SnSi3CGe3 (Pm, monoclinic)
functional: mBEEF
remark: doubtful: it includes the strain energy of another functional's geometry
energy of mixing from Si4CGe3 and Sn4CGe3 in the Amm2 structure: 25.66 meV/atom